Computed values

Within optPBE-vdW, ReSSe in C2/m is found to have a density of states within about 0.2 eV of the Fermi energy of 0.784 states/eV per atom, a shear modulus (VRH average) of 27.25 GPa, a Hill Young's modulus E_H of 66.43 GPa and a Voigt-Reuss-Hill Poisson ratio ν_VRH of 0.219.
the Sc-Hf-Ti compound ScHf4Ti in Amm2 (biaxially strained by -1.2% in the (100) plane) was studied in TM, where its density of states within about 0.2 eV of the Fermi energy equals 0.723 states/eV per atom, its total energy per atom referenced to zero strain equals 4.359 meV atom⁻¹ and its mean biaxial stress (tension positive) equals -2.537 GPa.
Within PET-MAD-S 1.6 (machine-learned potential), Sn2ZnN (tin zinc nitride) in C2/m (remark: without LO-TO splitting) is found to have a highest phonon wavenumber at q = 0 (without LO–TO splitting) of 175 cm⁻¹.
PbVO2H in P4/mmm (on the lattice of BaVO2H) was studied in GGA-PBEsol (remark: without LO-TO splitting), where its highest phonon wavenumber at q = 0 (without LO–TO splitting) equals 855 cm⁻¹.
Within r²SCAN, HfNiSi (hafnium nickel silicide) in I4/mmm is found to have a formation energy of -0.83 eV/atom.
CaF2-type platinum dialuminide was studied in EAM (force field), where its ω_max(Γ) of the simulation cell equals 292.2 cm⁻¹.
calcite-type scandium borate was studied in WC (remark: doubtful: it includes the strain energy of another functional's geometry), where its formation energy equals -3.09 eV/atom.
MgNi3S4 (magnesium nickel sulfide) in P-43m was studied in optB88-vdW+SOC, where its density of states within about 0.2 eV of the Fermi energy equals 0.841 states/eV per atom.
MnO (manganese monoxide) in P6_3mc was studied in r²SCAN (remark: not the ground state), where its mass density equals 4.345 g/cm³, its average nearest-neighbor distance equals 2.062 Å, its unit-cell parameter a equals 3.396 Å, its c equals 10.86 Å and its ⟨d_NN⟩ (Mn site, 4-fold coordination) equals 2.065 Å. Experiment gives MnO (Fm-3m) a density of 5.44 g/cm³ (given as specific gravity).
H4SnAs2F2 in C2/m was studied in r2SCAN+D3(BJ), where its atomic volume equals 15.3 Å³ per atom.
Within SevenNet-0 (machine-learned potential), PdGaO2 (palladium gallium oxide) in R-3m is found to have an incompressibility of 170 GPa.
ordered Cd0.5Zn0.5Te in Pmc2_1 (strained +1.5% in shear between [100] and [001]) was studied in PBE0, where its theoretical lowest direct bandgap equals 2.461 eV.
RuB (ruthenium monoboride) in P6_3/mmc was studied in r²SCAN, where its longitudinal wave speed c_L in a polycrystal equals 8.194 km/s, its aggregate shear-wave velocity V_S equals 4.907 km/s and its θ_D^el equals 746.3 K.
Within LDA, KLiTe (potassium lithium telluride) in P6_3/mmc is found to have a total (electronic + ionic) dielectric constant of 8.6.
ordered In0.5Ga0.5As in R3m was studied in r²SCAN, where its minimum optical phonon frequency ω_min at the Γ point (imaginary modes negative) equals 38.75 cm⁻¹.
YPdAs (yttrium palladium arsenide) in F-43m was studied in LDA, where its theoretical lowest direct bandgap equals 0.400 eV.
Within MACE-MPA-0+D3(BJ) (machine-learned potential), Sn5GeAs6 in Cm is found to have a formation energy of -0.02 eV/atom.
CdZnIn4O8 in R3m (+0.8% biaxial strain in the (0001) plane) was studied in r²SCAN, where its minimum optical phonon frequency ω_min at the Γ point (imaginary modes negative) equals 78.20 cm⁻¹.
Within PET-OMat-S (machine-learned potential), ScInAlN3 in P3m1 is found to have a formation energy of -0.88 eV/atom.
Within HSEsol, Nb5Mo in Cmmm (remark: doubtful: differences from other cells or methods may come from unequal k-meshes, smearings or other settings) is found to have a density of states within about 0.2 eV of the Fermi energy of 0.851 states/eV per atom.
Sr3Sc2O6 in I4/mmm (+1.2% biaxial strain in the (001) plane) was studied in r²SCAN, where its total (electronic + ionic) dielectric constant equals 30.4.
the Pd-Au-Cu compound Pd5AuCu2 in I4/mmm was studied in GGA-PBEsol, where its formation energy equals -0.06 eV/atom.
Within MS2, Zr2TiAu in P4/mmm (-1.6% biaxial strain in the (100) plane) is found to have a theoretical energy gap of 0.00 eV.
VPt2S5Se in P3m1 was studied in HSE06+D3(BJ), where its net magnetization equals 0.11 μB/atom.
Within optB86b-vdW, the In-Pd-Cu-Sn compound InPdCu2Sn8 in I4/mmm is found to have a density of states within about 0.4 eV of the Fermi energy of 0.467 states/eV per atom.
Within LDA, Ca6Te2S3Se in C2 (remark: doubtful) is found to have a m_e* of 0.40 m_e.
Within HSE, Cs2K2TiTe4 (cesium potassium titanium telluride) in C222 is found to have a theoretical lowest direct bandgap of 2.526 eV.
Within HSE, BeZn4Te5 (beryllium zinc telluride) in I-4m2 is found to have a theoretical lowest direct bandgap of 2.578 eV.
Within GGA-PBEsol, Pd2Cl5F3 in Cm is found to have an atomic volume of 18.7 Å³ per atom.
KSe8 (potassium selenide) in I4/mmm was studied in LDA, where its atomic volume equals 30.9 Å³ per atom.
Within HSE06+D3, VSeBr in P2_1/m (external pressure of 6 GPa) is found to have a net magnetization of 0.67 μB/atom.
Within SOGGA11, the Ca-Ru-Al compound CaRuAl2 in P4/mmm is found to have a minimum optical phonon frequency ω_min at the Γ point (imaginary modes negative) of 127.1 cm⁻¹.